| Compound | Symmetry | observed | Method | Result |
|---|---|---|---|---|
| HgO8OsY2 | No. 65 | - | r²SCAN shifted to the HSE06 gap | a-axis refractive index at 589 nm 3.32; refractive index at 589 nm for light polarized along b 3.13; refractive index for 589 nm light polarised parallel to the c-axis 4.32 |
| Ba2F8Ir | No. 12 | - | r²SCAN shifted to the HSE06 gap | index of refraction at 10° to the b-axis for a wavelength of 589 nm 1.54; n at 589 nm along the indicatrix axis 35° from the crystallographic c axis 1.56; refractive index at 589 nm in a direction 18° from the a axis 1.61 |
| BaCoHo2O5 | No. 62 | - | r²SCAN+U shifted to the HSE06 gap | a-axis refractive index at 589 nm 2.08; refractive index at 589 nm for light polarized along b 2.04; refractive index for 589 nm light polarised parallel to the c-axis 2.06 |
| ClRa2Sb | No. 166 | - | r²SCAN+rVV10 shifted to the HSE06 gap | index of refraction at 589 nm for light polarized perpendicular to the c-axis 2.92; refractive index for 589 nm light polarised parallel to the c-axis 3.01 |
| CaTm2S4 | Pnma | - | r²SCAN shifted to the HSE06 gap | a-axis refractive index at 589 nm 2.49; refractive index at 589 nm for light polarized along b 2.52; refractive index for 589 nm light polarised parallel to the c-axis 2.42 |
| alpha-AsGaO4 | - | - | r²SCAN shifted to the HSE06 gap | index of refraction at 589 nm for light polarized perpendicular to the c-axis 1.69; refractive index for 589 nm light polarised parallel to the c-axis 1.71 |
| Cu2HgS | No. 122 | - | r²SCAN shifted to the HSE06 gap | index of refraction at 589 nm for light polarized perpendicular to the c-axis 3.97; refractive index for 589 nm light polarised parallel to the c-axis 4.24 |
| Ca2AlO3Br | P4/nmm | - | r²SCAN+rVV10 shifted to the HSE06 gap | index of refraction at 589 nm for light polarized perpendicular to the c-axis 1.85; refractive index for 589 nm light polarised parallel to the c-axis 1.87 |
| SbSeF | P3m1 | - | r²SCAN+rVV10 shifted to the HSE06 gap | index of refraction at 589 nm for light polarized perpendicular to the c-axis 3.37; refractive index for 589 nm light polarised parallel to the c-axis 3.08 |
| Tl2MnF5·H2O | No. 63 | - | r²SCAN+U+rVV10 shifted to the HSE06 gap | a-axis refractive index at 589 nm 1.81; refractive index at 589 nm for light polarized along b 1.81; refractive index for 589 nm light polarised parallel to the c-axis 1.75 |
| C9H8OS | No. 19 | - | r²SCAN+rVV10 shifted to the HSE06 gap | a-axis refractive index at 589 nm 1.74; refractive index at 589 nm for light polarized along b 2.18; refractive index for 589 nm light polarised parallel to the c-axis 1.68 |
| ordered LaOI0.25Cl0.75 | No. 99 | - | r²SCAN+rVV10 shifted to the HSE06 gap | index of refraction at 589 nm for light polarized perpendicular to the c-axis 2.08; refractive index for 589 nm light polarised parallel to the c-axis 2.04 |
| TlInAl2Cl8 | R-3 | - | r²SCAN shifted to the HSE06 gap with spin–orbit coupling | index of refraction at 589 nm for light polarized perpendicular to the c-axis 1.84; refractive index for 589 nm light polarised parallel to the c-axis 1.85 |
| AsCsSe2 | No. 61 | - | r²SCAN+rVV10 shifted to the HSE06 gap | a-axis refractive index at 589 nm 2.78; refractive index at 589 nm for light polarized along b 2.62; refractive index for 589 nm light polarised parallel to the c-axis 2.82 |
| AsCaSY | No. 160 | - | r²SCAN shifted to the HSE06 gap | index of refraction at 589 nm for light polarized perpendicular to the c-axis 3.46; refractive index for 589 nm light polarised parallel to the c-axis 3.32 |
| KPb2YBr8 | P2/m | - | r²SCAN shifted to the HSE06 gap with spin–orbit coupling | n at 589 nm along the indicatrix axis 38° from the crystallographic c axis 2.07; refractive index at 589 nm in a direction 39° from the a axis 2.12; refractive index at 589 nm for light polarized along b 2.13 |
| modified spinel Mg2O4Si | - | refractive index 1.702 (β, polycrystal, at 589 nm, mean index, very fine-grained pseudo-isotropic sample) | r²SCAN shifted to the HSE06 gap | a-axis refractive index at 589 nm 1.67; refractive index at 589 nm for light polarized along b 1.68; refractive index for 589 nm light polarised parallel to the c-axis 1.67 |
| Rb2Sc2US6 | C2/m | - | r²SCAN+rVV10 shifted to the HSE06 gap | RI (λ = 589 nm, ⊥ ab plane) 2.07; refractive index at 589 nm in a direction 32° from the a axis 2.30; index of refraction at 32° to the b-axis for a wavelength of 589 nm 2.32 |
| Zn(OH)2 | P212121 | refractive index 1.58 (wülfingite, at 589 nm, greatest principal value), refractive index 1.5796 (at 589 nm, greatest principal value) | r²SCAN shifted to the HSE06 gap | a-axis refractive index at 589 nm 1.58; refractive index at 589 nm for light polarized along b 1.59; refractive index for 589 nm light polarised parallel to the c-axis 1.58 |
| CaNb2N4 | Cmcm | - | r²SCAN shifted to the HSE06 gap | a-axis refractive index at 589 nm 4.71; refractive index at 589 nm for light polarized along b 3.43; refractive index for 589 nm light polarised parallel to the c-axis 3.76 |
| AgCl5FeK | No. 15 | - | r²SCAN+U+rVV10 shifted to the HSE06 gap | refractive index for 589 nm light polarised parallel to the c-axis 1.67; index of refraction for 589 nm light polarized perpendicular to the bc-plane 1.92; index of refraction at 589 nm for light polarized almost perpendicular to the ac-plane 2.11 |
| T1-phase NaNbO3 | - | - | r²SCAN shifted to the HSE06 gap | a-axis refractive index at 589 nm 2.34; refractive index at 589 nm for light polarized along b 2.34; refractive index for 589 nm light polarised parallel to the c-axis 2.33 |
| B2BaO6Pt | No. 148 | - | r²SCAN shifted to the HSE06 gap | index of refraction at 589 nm for light polarized perpendicular to the c-axis 2.10; refractive index for 589 nm light polarised parallel to the c-axis 1.89 |
| Ba2CuF7 | No. 15 | - | r²SCAN shifted to the HSE06 gap | refractive index at 589 nm for light polarized along b 1.52; n at 589 nm along the indicatrix axis 17° from the crystallographic c axis 1.72; refractive index at 589 nm in a direction 59° from the a axis 1.76 |